Simulation summary

triclinic Ga2Se2S (space group P1, No. 1), As on the Se site (site 1 of 4), As doping level: 25% by PBE+D2 (remark: doubtful) => total magnetic moment per cell 0.087 Bohr magnetons, max. atomic spin moment m_s 0.017 Bohr magnetons
In7AlN8 (space group P-42m), Hg substituting for In (site 3 of 4), 7.14% Hg by DFT (r2SCAN) (remark: doubtful) => total magnetic moment per cell 0.333 Bohr magnetons, max. atomic spin moment m_s 0.065 Bohr magnetons
trigonal Hg3S2Te (space group P3m1, No. 156), Mn on the Hg site (next to 3 S and 1 Te), substitution level 1/12 by DFT (r2SCAN) (remark: doubtful: the moment doesn't fit the electron count, so bands are partly filled on this k-mesh) => total magnetic moment per cell 4.889 Bohr magnetons, max. atomic spin moment m_s 4.256 Bohr magnetons
monoclinic HfSiC2 (space group Cm, No. 8), Sc on the Hf site (site 4 of 5), Sc doping level: 10% by DFT (PBEsol) (remark: doubtful) => total magnetic moment per cell 0.001 Bohr magnetons, max. atomic spin moment m_s 0.000 Bohr magnetons
rhombohedral HfGe2N4 (space group R3m, No. 160), neutral Hf-site vacancy (4-fold site), 28-atom supercell by DFT (PBEsol) (remark: doubtful: the moment doesn't fit the electron count, so bands are partly filled on this k-mesh) => total magnetic moment per cell 2.157 Bohr magnetons, max. atomic spin moment m_s 0.248 Bohr magnetons
MgCd2Se3 (space group P21), Sb substituting for Mg, 1 in 4 by DFT (r2SCAN) => total magnetic moment per cell 1 Bohr magnetons, max. atomic spin moment m_s 0.298 Bohr magnetons
tetragonal YSc2InN4 (space group P4mm, No. 99), Ti on the Sc site (site 1 of 2), substitution level 1/8 by RPBE (remark: doubtful) => total magnetic moment per cell 0.476 Bohr magnetons, max. atomic spin moment m_s 0.200 Bohr magnetons
HfTiO4 (space group Pmc21), neutral Hf vacancy, 24-atom cell by r2SCAN+rVV10 => total magnetic moment per cell 2 Bohr magnetons, max. atomic spin moment m_s 0.756 Bohr magnetons
NaLiTa2O6 (space group R3), Zr substituting for Ta (site 1 of 2), 1 in 8 by DFT (PBEsol) (remark: doubtful) => total magnetic moment per cell 0.999 Bohr magnetons, max. atomic spin moment m_s 0.098 Bohr magnetons
mixed-valence perovskite CsAuCl3, neutral Cl-site vacancy (site 1 of 2), 30-atom supercell by DFT (PBE) (remark: doubtful) => total magnetic moment per cell 0.112 Bohr magnetons, max. atomic spin moment m_s 0.031 Bohr magnetons
trigonal In3GaSe2S2 (space group P3m1, No. 156), Cd on the In site (site 1 of 3), -3% biaxial strain in the (0001) plane, 1/12 doping by PBE+D4 (remark: doubtful) => total magnetic moment per cell 0.000 Bohr magnetons, max. atomic spin moment m_s 0.000 Bohr magnetons
Al3GaO6 (space group R3), Sn substituting for Al (site 3 of 3), 1 in 12 by DFT (PBEsol) => total magnetic moment per cell 0.926 Bohr magnetons, max. atomic spin moment m_s 0.312 Bohr magnetons